DFT results

Task: estimate the HSE06 on r2SCAN+rVV10 geometries result for the P21/c monoclinic phase of Hf0.5Zr0.5O2 with Si dopants occupying 6.25% of cation sites (-1% biaxial strain relative to the polar phase's (001) plane, lowest-energy orientation for this phase, one Hf15Zr15Si2O64 SQS cell) (remark: not checked against measurements; the monoclinic phase is strongly distorted).
Answer: calculated band gap (counting any defect levels) 5.67 eV

Q: What does B2GP-PLYP-D3(BJ)//ωB97X-D3(BJ) give for the gas-phase dissociative electron attachment e⁻ + Si(NHtBu) → Si + NHtBu⁻ (remark: not checked against measurements)?
A: The thermochemical onset at 0 K is 3.46 eV.

Q: What does r2SCAN give for an O atom (bonded to 3 Ga; 2.45 Å from the defect) at interstitial H (charge +1; as a hydroxyl; nearest metals Ga at 2.4 Å, Ga at 2.7 Å, In at 2.7 Å, Zn at 2.8 Å and Ga at 2.9 Å) in amorphous In-Ga-Zn oxide (In:Ga:Zn = 2:3:1) (remark: such values missed their lab check; a learned potential made the glass)?
A: The ¹⁷O C_Q is 5.32 MHz and the electric field gradient asymmetry parameter is 0.33.

Task: estimate the ωB97M-V//ωB97X-D3(BJ) result for the gas-phase dissociative electron attachment e⁻ + Hf(MeCp)(NMe2)3 → Hf(NMe2)3⁻ + MeCp (remark: not checked against measurements).
Answer: thermochemical onset at 0 K 4.30 eV

Task: estimate the r2SCAN result for the zirconium–hydrogen complex (Zr_Hf–H_i) in baddeleyite-type HfO2 (M_tot = 0 μ_B at q = +1, M_tot = 1 μ_B at q = 0) (remark: one charge is never the lowest (negative U); such energies were too low in their lab check).
Answer: vertical optical transition energy for electron ionization at q = 0 1.13 eV

Q: What does r2SCAN ΔSCF give for a nitrogen substitutional on oxygen in HfZrO4 (hafnium zirconium oxide) (Pc, monoclinic) (polar orthorhombic phase, Hf and Zr in alternate (001) planes, charge -1, on the O site with 2 Hf at 2.12 to 2.24 Å and 2 Zr at 2.15 to 2.26 Å, atom: Zr with 6 O at 2.08 to 2.29 Å and 1 N at 2.10 Å, 2.1 Å from the defect) (remark: such values missed their lab check, which had only other elements)?
A: The EB(Zr 3d) − EB(Zr 3d, perfect crystal) is -0.71 eV, the initial-state contribution to the Zr 3d core-level shift relative to the perfect crystal is -0.56 eV and the core-hole screening component of the zirconium 3d XPS chemical shift vs. the defect-free crystal is -0.15 eV.

Task: estimate the r2SCAN result for interstitial H in rutile TiO2 (P42/mnm) (charge +1, Cs symmetry) (remark: the perfect host has unstable modes in r2SCAN).
Answer: bond length r(H–O) in the defect centre 0.977 angstrom, d(H···O) from the defect H to the closest acceptor it faces 2.097 angstrom and total spin magnetic moment 0 μB

Q: What does a collision-limit estimate on CCSD(T)//PBE0-D3(BJ) with Lindemann falloff give for the gas-phase reaction Al(N(CH3)2)Br2 → Al(CH3NCH2)Br2 + H (remark: not checked against measurements)?
A: The log10 of an upper bound on the rate constant in s⁻¹ at 300 °C, in 100 Pa of N2 is -17.4.

Task: estimate the PBEsol result for wurtzite AlN with Ga on 12.5% of the cation sites and Lu on 12.5% of the cation sites (stress-free, one quasi-random Al36Ga6Lu6N48 cell, single domain) (remark: not checked against measurements).
Answer: C11 321 GPa, C12 134 GPa, C13 117 GPa, C33 290 GPa and C44 93 GPa

Task: estimate the RPBE//rev-vdW-DF2 result for the reaction Ti(CH2)* → Ti* + CH2* on Si-terminated C54-TiSi2(111) (remark: the saddle has no imaginary mode on a rigid slab).
Answer: forward activation barrier from the adsorbed reactant 0.81 eV

Q: What does HSE06 on r2SCAN+rVV10 geometries give for calcium- and hafnium-codoped wurtzite GaN, with 16.7% and 16.7% of cation sites occupied, respectively (cell relaxed to zero stress, single Ga32Ca8Hf8N48 SQS, lowest-energy polarization inversion path found with no imposed uniformity, 48 f.u.)?
A: The calculated band gap (at the transition state) is 2.78 eV.

Q: What does a collision-limit estimate on CCSD(T)//PBE0-D3(BJ) give for the gas-phase reaction GaEt3(SMe2) → GaEt3 + Me2S (remark: not checked against measurements)?
A: The upper-bound log10 k(p→∞) at 200 °C, with k in s⁻¹ is 11.9 and the upper-bound log10 k(p→∞) at 300 °C, with k in s⁻¹ is 12.9.

Task: estimate the scalar-relativistic r2SCAN result for an isolated neutral S–Se atom pair (minimum-energy electronic state among those found).
Answer: excitation energy from the lowest to the next electron configuration found at 0.3 Å 0.15 eV, excitation energy from the lowest to the next electron configuration found at 0.35 Å 0.04 eV, excitation energy from the lowest to the next electron configuration found at 0.4 Å 0.79 eV, excitation energy from the lowest to the next electron configuration found at 0.6 Å 0.09 eV and excitation energy from the lowest to the next electron configuration found at 0.7 Å 0.45 eV

Task: estimate the HSE06-D3(BJ) on r2SCAN+rVV10 geometries result for one O atom on free-standing monolayer 1H-MoS2 with O in place of one S of the upper face (remark: barely checked against measurements).
Answer: binding energy at the most stable site (relative to the free atom, positive if bound) 3.22 eV, energy relative to ½ O2 (at its deepest site) -0.54 eV and energy relative to an adatom on the pristine sheet (at its deepest site) -0.02 eV

Task: estimate the harmonic transition-state theory on RPBE//rev-vdW-DF2 result for the reaction CH3N(C)CH3* → N(CH3)2* + C* on Al/Ni-terminated NiAl(110).
Answer: decadic logarithm of the forward rate coefficient in s⁻¹ at 200 °C 0.7, decadic logarithm of the forward rate coefficient in s⁻¹ at 300 °C 2.6, decadic logarithm of the forward rate coefficient in s⁻¹ at 400 °C 4.0 and log10 of the reverse rate constant in s⁻¹ at 300 °C, per site at unit coverages 8.4

Q: What does LAK on r2SCAN geometries give for a Ga atom (bonded to 4 O at 1.84 to 1.90 Å) in a-InGaZnO (In:Ga:Zn = 2:2:1) (undefected host, quenched structure no. 3) (remark: such values missed their lab check; a learned potential made the glass; the sign means little, as η is near 1)?
A: The C_Q (e²qQ/h) of ⁷¹Ga is 13.0 MHz.

Task: estimate the CCSD(T)//ωB97X-D3(BJ) result for the gas-phase EI fragmentation OsOF3 + e⁻ → [OsOF2]⁺ + F + 2e⁻ (remark: not checked against measurements; some of this molecule's thresholds have a large triples correction).
Answer: thermochemical onset at 0 K 13.41 eV

Q: What does transition-state theory on rev-vdW-DF2//r2SCAN+rVV10 give for GeCl4 adsorbed on amorphous Si2N2O slab bearing NH2 (1.7 nm⁻²), OH (3.4 nm⁻²) and NH (3.4 nm⁻²) (cell footprint 1.18 nm², gas pressure set to 10 Pa) (remark: not checked against measurements; includes a surface proton's move; one patch of a glass that a learned potential made; the slab has a lower form)?
A: The log10(θ) at adsorption-desorption equilibrium for the intact molecule, 250 °C, reactions ignored is -8.6.

Q: What does CCSD(T)//ωB97X-D3(BJ) give for the gas-phase ion-pair formation e⁻ + CHFI → CHI⁺ + F⁻ + e⁻ (remark: not checked against measurements)?
A: The thermochemical onset at 0 K is 9.92 eV.

Task: estimate the HSE06 on r2SCAN geometries result for an O atom (bonded to 2 In and 1 Zn; 3.42 Å from the defect) at interstitial H (charge +1; as a hydroxyl; nearest metals Zn at 2.6 Å, Zn at 2.6 Å, In at 2.6 Å, Zn at 2.8 Å and Zn at 2.8 Å) in a-InGaZnO (In:Ga:Zn = 5:1:6) (remark: such values missed their lab check; a learned potential made the glass; includes a lasting rearrangement of the glass).
Answer: ¹⁷O C_Q 5.20 MHz

Q: What does r2SCAN give for tungsten at a substitutional site in cubic diamond (C) (charge state +2) (remark: such values missed their lab check)?
A: The initial-state contribution to the C 1s XPS binding-energy shift from the pristine crystal, averaged over 3 atoms 1.8 Å from the defect centre is 1.51 eV, the C 1s initial-state CLS (binding-energy scale, perfect-crystal reference) of one atom at a distance of 2.1 Å from the defect centre is 1.00 eV, the initial-state contribution to the C 1s XPS binding-energy shift from the pristine crystal, averaged over 3 atoms 2.2 Å from the defect centre is 2.77 eV, the initial-state contribution to the C 1s XPS binding-energy shift from the pristine crystal, averaged over 3 atoms 2.5 Å from the defect centre is 2.38 eV, the initial-state contribution to the C 1s XPS binding-energy shift from the pristine crystal, averaged over 5 atoms 2.7 Å from the defect centre is 1.71 eV and the initial-state contribution to the C 1s XPS binding-energy shift from the pristine crystal, averaged over 2 atoms 3.6 Å from the defect centre is 1.77 eV.

Q: What does r2SCAN+rVV10 give for Ga_Al substitutional defect at the 180° DW on (10-10) in wz-AlN (zigzag inversion domain boundary (IDB*), charge state q = 0, one defect per 93 Å² of wall)?
A: The shortest bond length of Ga at its most favorable position at the domain wall is 1.93 angstrom, the QB(Ga), lowest-energy site at the wall is 1.66 e, the shortest bond distance around Ga in the more stable domain is 1.94 angstrom and the Bader charge of Ga in its preferred domain is 1.66 e.

Task: estimate the r2SCAN with semicore states result for a Ga atom (bonded to 4 O at 1.82 to 1.88 Å) in a-InGaZnO (In:Ga:Zn = 1:3:2) (undefected host, quenched structure no. 1) (remark: such values missed their lab check; a learned potential made the glass; the sign means little, as η is near 1).
Answer: C_Q (e²qQ/h) of ⁷¹Ga -16.0 MHz

Task: estimate the r2SCAN+rVV10 result for the reaction Si-H + HF → Si-F + H2 of one molecule with one Si-H bond in hydrogenated amorphous silicon carbide (SiC:H) with 42% H (modelled as Si40C44H60) (at one 1.48 Å bond picked as typical, with the attacked Si bonded to 1 H and 3 C, and the leaving H to 1 Si) (remark: barely checked against measurements; the glass is a bond-switching model; probably about 0.2 eV too low, to judge by coupled cluster on molecules).
Answer: reaction barrier measured from the free molecule and the empty glass 1.45 eV and activation energy Ea from the lowest-energy pre-reaction state at the bond 1.81 eV

Task: estimate the r2SCAN result for an In atom (bonded to 5 O at 2.07 to 2.32 Å) (the higher in coupling of 2 such) in amorphous In2O3 (defect-free, quenched sample 2) (remark: such values missed their lab check, which had only other elements; a learned potential made the glass; the sign means little, as η is near 1).
Answer: QCC C_Q for In-115 203 MHz and electric field gradient asymmetry parameter 0.91

Task: estimate the HISS result for F on O's site in amorphous Ga2O3 (at an O site originally bonded to Ga at 1.86 Å, Ga at 1.94 Å, Ga at 2.05 Å, Ga at 2.08 Å, Fermi level at the conduction band minimum, against ½F2 and ½O2) (remark: a learned potential made the glass; not checked against measurements; one site in one model; the ion has left its site, so it's more like an interstitial near a neutral vacancy).
Answer: E_f (q = -1) 0.40 eV

Q: What does DLPNO-CCSD(T)/CBS//B3LYP-D4 plus ωB97M-V/SMD solvation give for the aqueous cleavage of the Si-H bond of Si(GeH3)(OH)2-H (a cluster model of SiGe) by F⁻ (3 further explicit waters, etchant at 1 mol/L, associative path) (remark: this method missed its lab check)?
A: The Gibbs free energy of the reactant complex relative to the separated reactants at 25 °C is 20.9 kJ/mol, the first transition-state free energy referenced to the reactants at infinite separation (silicon–fluorine bond formation, 25 °C) is 40.1 kJ/mol, the G(first intermediate, adduct) − G(separated reactants) at 25 °C is 25.3 kJ/mol, the free energy of the second transition state (Si–H bond breaking) relative to the isolated reactants at 25 °C is 80.1 kJ/mol, the Gibbs free energy of the second intermediate (bond cleaved, new group on the central atom) relative to the separated reactants at 25 °C is 63.7 kJ/mol and the ΔG(TS3, H transfer) vs. separated reactants at 25 °C is 79.2 kJ/mol.

Task: estimate the HSE06 on r2SCAN geometries result for the extrinsic (extra-plane) stacking fault on (0001) in GaN (gallium nitride) (P63mc, hexagonal) (with a periodicity of 54 Å).
Answer: calculated band gap of the perfect crystal 3.214 eV

Task: estimate the LDA result for Pca2₁ ZrO2 with 3.12% Ge on the cation sites (cell relaxed to zero stress, single Zr31GeO64 SQS, lowest-energy polarization inversion path found with no imposed uniformity, 32 f.u.) (remark: not checked against measurements).
Answer: ferroelectric switching barrier 18.0 meV per formula unit

Q: What does rev-vdW-DF2 on r2SCAN+rVV10 geometries give for Sb single atom on pristine 1H-phase WSe2 monolayer, free-standing (remark: the same calculation in r2SCAN+rVV10 missed its lab check)?
A: The binding energy at the most stable site, relative to the free atom (positive = bound) is 0.30 eV and the penetration transition-state energy vs. free atom is 4.84 eV.

Task: estimate the PBE0-D3(BJ) result for the gas-phase reaction Sn(acac)2 + H2O → Sn(OH)(acac) + Hacac (acac: acetylacetonato) (remark: not checked against measurements; the barrier from the reactants' complex may be much higher).
Answer: enthalpy of activation at 298 K (one step, relative to separated reactants) 57.9 kJ/mol and entropy of activation at 298 K and 1 bar (elementary step, from separated reactants) -143 J/(mol K)

Task: estimate the r2SCAN+rVV10 result for wurtzite GaN with Gd on 16.7% of the cation sites ((0001) film at -1% biaxial strain, one quasi-random Ga40Gd8N48 cell) (remark: this method missed its lab check).
Answer: high-frequency dielectric constant perpendicular to the c axis 5.84 and high-frequency relative permittivity ε∞ along c 5.99